Computed values

At the PET-OMat-S (machine-learned potential) level, ZnCoAl4O8 (F-43m) shows an isotropic aggregate VP of 8.512 km/s, a polycrystalline shear wave velocity of 4.678 km/s and a Debye temperature from elastic wave velocities of 726.3 K. At the MACE-MPA-0 (machine-learned potential) level, V6PdGa (Pm-3) shows an isotropic aggregate VP of 5.240 km/s, a polycrystalline shear wave velocity of 2.550 km/s and a Debye temperature from elastic wave velocities of 356.5 K. According to MACE-MPA-0 (machine-learned potential), V4N (Pm-3m) has an isotropic aggregate VP of 6.385 km/s, a polycrystalline shear wave velocity of 2.346 km/s and a Debye temperature from elastic wave velocities of 343.6 K. According to PBEsol, ordered IrAl0.5Ga0.5 (Fm-3m) has an isotropic aggregate VP of 4.827 km/s, a polycrystalline shear wave velocity of 2.154 km/s and a Debye temperature from elastic wave velocities of 302.9 K. At the PET-OMat-S (machine-learned potential) level, LiTiRhPb (F-43m) (on the lattice of LiZrRhPb) shows an isotropic aggregate VP of 3.717 km/s, a polycrystalline shear wave velocity of 1.787 km/s and a Debye temperature from elastic wave velocities of 229.6 K. According to MACE-MPA-0 (machine-learned potential), YMgAl4 (F-43m) has an isotropic aggregate VP of 6.038 km/s, a polycrystalline shear wave velocity of 3.183 km/s and a Debye temperature from elastic wave velocities of 393.3 K. At the vdW-DF2 level, PbO (lead(II) oxide) (Fm-3m) shows an isotropic aggregate VP of 3.806 km/s, a polycrystalline shear wave velocity of 2.075 km/s and a Debye temperature from elastic wave velocities of 254.3 K. At the BLYP level, CdHg3S4 (P-43m) (on the lattice of MgHg3S4) shows an isotropic aggregate VP of 3.329 km/s, a polycrystalline shear wave velocity of 1.523 km/s and a Debye temperature from elastic wave velocities of 169.4 K. According to N12, Pb6SnO8 (Fm-3m) has an isotropic aggregate VP of 3.963 km/s, a polycrystalline shear wave velocity of 2.130 km/s and a Debye temperature from elastic wave velocities of 270.8 K. At the PET-OMat-S (machine-learned potential) level, NbRuCu4 (F-43m) shows an isotropic aggregate VP of 5.393 km/s, a polycrystalline shear wave velocity of 2.722 km/s and a Debye temperature from elastic wave velocities of 386.7 K. At the PET-OMat-S (machine-learned potential) level, Ti3Sn (Pm-3m) (on the lattice of Sc3Sn) shows an isotropic aggregate VP of 3.162 km/s, a polycrystalline shear wave velocity of 1.909 km/s and a Debye temperature from elastic wave velocities of 220.9 K. According to PBEsol, MnCo2B4 (Immm) has an isotropic aggregate VP of 8.794 km/s, a polycrystalline shear wave velocity of 4.917 km/s and a Debye temperature from elastic wave velocities of 833.9 K. At the LDA level, Y4P3Bi (Pm-3m) shows an isotropic aggregate VP of 5.256 km/s, a polycrystalline shear wave velocity of 3.090 km/s and a Debye temperature from elastic wave velocities of 356.1 K. According to PET-MAD-S 1.6 (machine-learned potential), IrRh7 (Fm-3m) has an isotropic aggregate VP of 5.794 km/s, a polycrystalline shear wave velocity of 3.376 km/s and a Debye temperature from elastic wave velocities of 464.7 K. At the PET-MAD-S 1.6 (machine-learned potential) level, BeZn3S4 (P-43m) shows an isotropic aggregate VP of 5.970 km/s, a polycrystalline shear wave velocity of 3.336 km/s and a Debye temperature from elastic wave velocities of 420.6 K. According to PBEsol, Ca2CoNi3 (C2/m) has an isotropic aggregate VP of 5.281 km/s, a polycrystalline shear wave velocity of 2.862 km/s and a Debye temperature from elastic wave velocities of 388.5 K. According to MACE-MPA-0 (machine-learned potential), IrCo2 (Fd-3m) has an isotropic aggregate VP of 5.418 km/s, a polycrystalline shear wave velocity of 2.846 km/s and a Debye temperature from elastic wave velocities of 412.0 K. At the PET-OMat-S (machine-learned potential) level, ordered NbTiRuAl0.75Ga0.25 (P-43m) shows an isotropic aggregate VP of 5.768 km/s, a polycrystalline shear wave velocity of 2.823 km/s and a Debye temperature from elastic wave velocities of 376.4 K. According to SG4, Ir7Sn (Fm-3m) has an isotropic aggregate VP of 5.412 km/s, a polycrystalline shear wave velocity of 3.085 km/s and a Debye temperature from elastic wave velocities of 417.6 K. According to PBEsol, Gd3Pb7 (Cmmm) has an isotropic aggregate VP of 2.808 km/s, a polycrystalline shear wave velocity of 1.514 km/s and a Debye temperature from elastic wave velocities of 166.0 K. According to MACE-MPA-0+D3(BJ) (machine-learned potential), InAl2As3 (Cm) (Cm order) has an isotropic aggregate VP of 5.059 km/s, a polycrystalline shear wave velocity of 2.536 km/s and a Debye temperature from elastic wave velocities of 291.7 K. According to HSEsol, Ru2CoSi (F-43m) (remark: doubtful: the cell is unstable against strain in DFT) has an isotropic aggregate VP of 6.119 km/s, a polycrystalline shear wave velocity of 3.013 km/s and a Debye temperature from elastic wave velocities of 431.8 K. At the PBEsol level, LuPt2Ni (P4/mmm) shows an isotropic aggregate VP of 4.277 km/s, a polycrystalline shear wave velocity of 2.284 km/s and a Debye temperature from elastic wave velocities of 305.3 K. According to PET-OMat-S (machine-learned potential), cubic lead cobalt tungstate has an isotropic aggregate VP of 4.624 km/s, a polycrystalline shear wave velocity of 2.248 km/s and a Debye temperature from elastic wave velocities of 318.1 K.